Crystal, System, Method, Shortest Ag-O distance [Å]
one Ag atom on free-standing monolayer 1H-TaS2 with O in place of one S of the upper face, at the transition state for passing through, rev-vdW-DF2, 2.40